DFT results

* gas-phase dissociation Al(allyl)Me2⁻ → AlMe2 + allyl⁻: ωB97M-V//ωB97X-D3(BJ) (remark: not checked against measurements; the ion is at best metastable) fragmentation energy at 0 K 2.48 eV
* Cl substituting for one Si atom at a depth of 3.8 Å in Co/Si-terminated CoSi2(110): rev-vdW-DF2 vertical position of Cl above the clean surface's outermost atoms -3.77 Å, off-site relaxation distance of chlorine 0.11 Å, shortest d(Cl–Co) 2.28 Å, shortest d(Cl–Si) 2.73 Å, Bader charge on Cl -0.49 e, maximum host-atom displacement Δr_max 0.18 Å
* Al2SiO5 with an amorphous structure, reaction Si-O + H2O → Si-OH + H-O of one molecule with one Si-O bond, avg. over 3 typical bond sites: rev-vdW-DF2 on r2SCAN+rVV10 geometries (remark: barely checked against measurements; a learned potential made the glass; probably about 0.2 eV too low, to judge by coupled cluster on molecules; the search is unsure in glasses with a metal; at some sites the attacked bond doesn't fully break; at some sites a higher saddle may lie on the way) transition-state energy relative to the gas-phase molecule and pristine glass 1.35 eV
* Ca–In pair (neutral atoms, isolated), most stable electronic state found, E = 0 for the dissociated atoms: scalar-relativistic Hartree-Fock (remark: not checked against measurements) energy relative to the separated atoms at R = 2 Å 5.603 eV, energy relative to the separated atoms at R = 2.2 Å 2.990 eV, energy relative to the separated atoms at R = 2.4 Å 1.532 eV, energy relative to the separated atoms at R = 2.6 Å 0.763 eV, energy relative to the separated atoms at R = 2.8 Å 0.192 eV
* ZrAl (space group Cmcm), randomly placed Al atoms on Zr sites, 6.2 per 100 lattice sites, or 12% of the Zr sites: PBEsol minimum Zr–Zr nearest-neighbor distance 3.07 Å, minimum Zr–Al nearest-neighbor distance 2.78 Å, minimum Al–Al nearest-neighbor distance 2.54 Å
* Cl-covered Si(001)-2×1, strained by −3.0% in its plane, reaction SiH4(g) + Cl* → H* + SiH3Cl(g) (exchange with a surface group; the two bonds swap partners) at a surface Si atom, 2.22 nm² cell: HSE06-D3(BJ)//r2SCAN+rVV10 (remark: not checked against measurements) E_a from the adsorbed state 1.61 eV, energy of the transition state above the separated reactants 1.46 eV, reverse barrier from the adsorbed products 1.24 eV
* Ru(0001) with one hcp-bound O atom per four top-layer Ru atoms (2×2 periodicity), C atom (bonded to 3 H and N; 1.5 Å above the adsorbate-free surface's top heavy atom) of intact adsorbed Sn(NMe2)4, surface coverage 0.99 nm⁻²: r2SCAN ΔSCF on r2SCAN+rVV10 geometries (remark: its lab check passed, but had no case like this; at best metastable, as a reacted form is lower; a bond of the surface opens) C 1s core-electron binding energy (CEBE) from E_F on a scale anchored to one measured line 284.67 eV
* glassy InGaZnO4, O atom (bonded to 1 In and 2 Ga; 3.44 Å from the defect) at an O vacancy holding one H (charge -1; as H on metal; the missing O was bonded to 1 In, 2 Ga and 1 Zn; nearest metals Zn at 1.8 Å, Ga at 2.2 Å, Ga at 2.4 Å, In at 2.5 Å and Ga at 2.9 Å): r2SCAN (remark: such values missed their lab check; a learned potential made the glass; it may ionize in a larger cell; metals trap two of the electrons, and in HSE06 such forms are almost never as stable as charge +1; includes a lasting rearrangement of the glass) electric quadrupole coupling constant C_Q of the O-17 nucleus 3.33 MHz, η_Q 0.66
* As–Pt pair (neutral atoms, isolated), most stable electronic state found, E = 0 for the dissociated atoms: scalar-relativistic CCSD(T) (remark: not checked against measurements; lacks spin-orbit coupling, which matters here) energy relative to the separated atoms at R = 1.8 Å -0.313 eV, energy relative to the separated atoms at R = 2 Å -2.961 eV
* wurtzite GaN containing 8.33 at.% neodymium relative to total cations, no applied stress, one SQS realization with cell contents Ga44Nd4N48: r2SCAN+rVV10 mean net Bader charge of Ga 1.65 e, mean net Bader charge of Nd 1.89 e, mean net Bader charge of N -1.67 e
* ReTi (space group Pm-3m), relaxed using the r2SCAN functional: LAK + Boltzmann transport with a constant mean free path (remark: not checked against measurements) three-axis-averaged transverse orbital Δρ/ρ(0) at Bℓ = 100 T nm (ℓ the mean free path) 0.31 %, three-axis-averaged transverse orbital Δρ/ρ(0) at Bℓ = 1000 T nm (ℓ the mean free path) 12 %, longitudinal orbital magnetoresistance Δρ/ρ at Bℓ = 100 T nm, averaged over three axes 0.075 %, longitudinal orbital magnetoresistance Δρ/ρ at Bℓ = 1000 T nm, averaged over three axes 1.9 %
* amorphous In-Ga-Zn-O (In:Ga:Zn = 1:1:2), Zn atom (bonded to 4 O; 3.29 Å from the defect) at interstitial H (charge +1; as a hydroxyl; nearest metals Zn at 2.3 Å, In at 2.6 Å, In at 2.8 Å, Ga at 2.8 Å and Zn at 3.3 Å): r2SCAN (remark: not checked against measurements; a learned potential made the glass; without the cell's charged background, about 0.2 eV higher per unit of positive charge; with the core hole its sign may differ) initial-state chemical shift of the Zn 1s binding energy from its mean in the defect-free film 0.08 eV, Zn 1s binding energy shift in the initial-state approximation, relative to the same atom without the defect 0.03 eV
* decomposition of adsorbed hexafluoroacetylacetonate to adsorbed CF3C(O)CC(CF3)O and adsorbed H on Rh(211), hfac: hexafluoroacetylacetonate: harmonic transition-state theory on r2SCAN+rVV10//rev-vdW-DF2 (remark: the same calculation in rev-vdW-DF2 missed its lab check on barriers; the slab's lower magnetic state isn't used) log10 of the forward rate coefficient in s⁻¹ at 200 °C 2.7, log10 of the forward rate coefficient in s⁻¹ at 300 °C 4.6, log10 of the forward rate coefficient in s⁻¹ at 400 °C 6.0, log10 of the reverse rate constant in s⁻¹ at 300 °C, per site at unit coverages 5.3
* zinc-blende GeSi (space group F-43m), substitutional Nb on the Ge site, modeled as ordered, net defect charge -1 e, N↑ − N↓ = 2, scattering by free carriers omitted: PBEsol (partly with r2SCAN force constants) + T-matrix and Boltzmann transport (remark: the same calculation in r2SCAN missed its lab check on dopants that give free carriers; leaves out scattering by the defect's spin or reorientation; from a small supercell, whose images affect the defect strongly; the real, disordered material conducts heat much less well) lattice thermal conductivity at 300 K for a defect concentration of 1 × 10¹⁷ cm⁻³ 108 W/(m·K), lattice component of the thermal conductivity at 300 K with 1 × 10¹⁸ defects per cm³ 104 W/(m·K), k_L (300 K, defect conc. 1e19 cm⁻³) 81.7 W/(m·K), phononic thermal conductivity at 300 K with 1 × 10²⁰ defects per cubic centimeter 42.0 W/(m·K), lattice thermal conductivity (LTC) with 1 × 10^21 defects/cm^3 at T = 300 K 15.7 W/(m·K)
* IrCl3* + B* → IrCl2* + BCl* on Ir(111): rev-vdW-DF2 (remark: this method puts whole depositions too far uphill; a bond is so stretched that an adsorbate may be little more than its pieces) Δ_rE for separately adsorbed species -0.92 eV
* one Ar atom on free-standing graphene with a six-atom hole (one ring): transition-state theory on HSE06-D3(BJ) on r2SCAN+rVV10 geometries (remark: not checked against measurements; rough, by a factor of ten or more; no tunnelling) log10 of the crossing frequency in s⁻¹ through a single pore from the gas at 1 bar, 25 °C -0.4, log10 of the crossing frequency in s⁻¹ through a single pore from the gas at 1 bar, 400 °C 3.4
* the gas-phase dissociative ionization e⁻ + Ru(CO)3(NCMe) → Ru(CO)3⁺ + MeCN + 2 e⁻, NCMe: acetonitrile: B2GP-PLYP-D3(BJ)//ωB97X-D3(BJ) (remark: not checked against measurements) thermochemical threshold E_th(0 K) 9.38 eV
* one F atom replacing one O atom in amorphous In-Ga-Zn oxide (In:Ga:Zn atomic ratio 1:3:2), n-type limit (E_F at the CBM), chemical potentials set by ½F2 and ½O2, original first shell of the O site: Ga at 1.89 Å, Zn at 1.99, 1.99 and 2.00 Å: r2SCAN (remark: a learned potential made the glass; not checked against measurements; one site in one model) energy of formation for charge state +1 -0.77 eV
* Sc–Co pair (neutral atoms, isolated), most stable electronic state found, E = 0 for the dissociated atoms: scalar-relativistic CCSD(T) (remark: not checked against measurements) energy relative to the separated atoms at R = 0.2 Å 10571.1 eV, energy relative to the separated atoms at R = 0.25 Å 6491.1 eV, energy relative to the separated atoms at R = 0.3 Å 4155.6 eV, energy relative to the separated atoms at R = 0.35 Å 2788.8 eV, energy relative to the separated atoms at R = 0.4 Å 1960.5 eV, energy relative to the separated atoms at R = 0.45 Å 1431.0 eV
* dissociative electron ionisation of an isolated CHClBrI molecule giving neutral CHClBr, I⁺ and 2 outgoing electrons: ωB97M-V//ωB97X-D3(BJ) thermochemical threshold E_th(0 K) 12.15 eV
* D019 Ir3Mo, relaxed using the r2SCAN functional: r2SCAN areal ballistic conductance for transport normal to the (0001) plane 0.775 ×10¹⁵ S/m², areal ballistic conductance for transport normal to the (10-10) plane 0.763 ×10¹⁵ S/m², areal ballistic conductance for transport normal to the (11-20) plane 0.758 ×10¹⁵ S/m², areal ballistic conductance for transport normal to the (10-11) plane 0.858 ×10¹⁵ S/m²
* gaseous GeCl3(NiPr2)⁻, doublet, anion of: trichloro(diisopropylamino)germane: ωB97X-D3(BJ) maximum Hirshfeld spin population on a single Cl atom 0.22, Hirshfeld spin population on the diisopropylamido ligand 0.09
* hydroxylated α-cristobalite SiO2(101) with 4.9 single silanols per nm², reaction O-H* + SiH2(NEt2)2 → O-SiH2(NEt2)* + HNEt2 (first ligand exchange), surface cell area 1.63 nm²: r2SCAN+rVV10 (remark: not checked against measurements) precursor-state adsorption energy before reaction (negative = bound) -1.07 eV, reaction energy with both reactants and products at infinite separation -1.01 eV, reaction energy at the most stable site found, from separated reactants to separated products -1.15 eV, E(adsorbed products) − E(separated reactants), before desorption -1.41 eV, product desorption energy 0.41 eV
* gas-phase reaction Al(N(CH3)2)2(EtCp) → Al(cyclo[C(CH2CH2)CHCHCHCH])(N(CH3)2) + HN(CH3)2: transition-state theory on r2SCAN-D4//PBE0-D3(BJ) with Lindemann falloff (remark: the same calculation in ωB97M-V missed its lab check on main-group rates; a bond opens before this saddle, over an unknown barrier) log10 of the upper limit to the rate constant in s⁻¹ at 300 °C in 100 Pa of N2 -0.4
* aluminium arsenide, substitutional Pd on the Al site: r2SCAN with HSE06 band edges max. stable charge state q 1 e
* bare Si(100), with buckled dimers (p(2×2)) versus amorphous Si2N2O with 1.7 NH2, 3.4 OH and 3.4 NH per nm², initial uptake of AsH3 with no inhibitor, gas-phase precursor at a pressure of 10 Pa: transition-state theory on rev-vdW-DF2//r2SCAN+rVV10 (no better than guessing on published processes) (remark: this method missed its lab check on sticking probabilities; first steps on ideal surfaces, not a film's selectivity; one patch of a glass that a learned potential made; the limits are for a further step that takes 1 s or no time; the slab has a lower form; this approach missed its lab check on selectivity) decadic logarithm of the rate of uptake on adsorbate-free Si normalised to that on Si2N2O (lower bound, 400 °C) 13.4, decadic logarithm of the rate of uptake on adsorbate-free Si normalised to that on Si2N2O (lower bound, 500 °C) 10.0, decadic logarithm of the rate of uptake on adsorbate-free Si normalised to that on Si2N2O (lower bound, 600 °C) 7.5, upper bound on log₁₀[r_uptake(bare Si)/r_uptake(Si2N2O)] at T = 400 °C 16.4, upper bound on log₁₀[r_uptake(bare Si)/r_uptake(Si2N2O)] at T = 500 °C 15.5, upper bound on log₁₀[r_uptake(bare Si)/r_uptake(Si2N2O)] at T = 600 °C 13.9
* wet-etch step in which HF in water breaks the Ga-Sb bond of the GaSb cluster model Ga(OH)2(H2O)-SbH2, 3 additional explicit waters, etchant concentration 1 mol/L, via initial coordination of the entering group to the metal: LC-ωPBE-D3(BJ)/SMD//B3LYP-D4 (remark: this method missed its lab check; the metal has fewer neighbors than in many solids, so may react far more easily than its film; the metal may hold too few waters; ωB97M-V's barriers on metals are below measured ones) activation free energy at 25 °C (largest rise from the reactants or any earlier minimum) 109.8 kJ/mol, log10(k_Eyring/s⁻¹) per bond at 25 °C with 1 mol/L etchant -6.4
* reaction Al(CH3CH(CH2)CH3)(Cp)* → Al(CH3CH(CH2)CH3)* + (Cp)* on Al-terminated θ-CuAl2(001): harmonic transition-state theory on r2SCAN+rVV10//rev-vdW-DF2 (remark: the same calculation in rev-vdW-DF2 missed its lab check on barriers; a bond is so stretched that an adsorbate may be little more than its pieces; the path may not begin at the reactant's pose; no saddle was found on the path) log10 of the forward rate coefficient in s⁻¹ at 200 °C 12.8, log10 of the forward rate coefficient in s⁻¹ at 300 °C 12.9, log10 of the forward rate coefficient in s⁻¹ at 400 °C 13.0
* gas-phase dissociation InCl(OEt) → InCl + OEt: PBE0-D3(BJ)//ωB97X-D3(BJ) (remark: not checked against measurements; a structure keeps a stray imaginary mode) bond dissociation energy D_0 0.96 eV
* bilayer of GaSe-type In2SSe (Se-In-In-S from the bottom) on InSe in AbbA AccA stacking, stacking notation starts at the bottom, capitals mark anions, common in-plane lattice imposed on the layers: rev-vdW-DF2 (remark: not checked against measurements; sensitive to the choice of valence shells) energy relative to AbbA BaaB stacking 81.00 meV per unit cell, vertical separation between the closest atomic planes of neighboring layers 3.754 Å
* fluorinated α-Al2O3(0001), with 10.2 F per nm², reaction Al* + F* + Hacac(g) → Al(acac)* + HF(g) at a top Al atom (originally bonded to 3 F and 3 O), in a rebuilt form of the surface, 1.37 nm² cell: HSE06-D3(BJ)//r2SCAN+rVV10 (remark: not checked against measurements; the starting site has a lower form; the surface has many rebuilt forms, and lower ones may exist) reaction energy of the ligand's uptake -1.71 eV
* gaseous RhMe(CO)2⁻, doublet, anion of: dicarbonyl(methyl)rhodium: ωB97X-D3(BJ) shortest center-to-ligand Rh-C distance 1.833 Å, max. central atom-ligand distance d(Rh-C) 2.158 Å, smallest angle between two Rh–C bonds at the same Rh atom 98 degrees, maximum bond angle θ(C-Rh-C) 162 degrees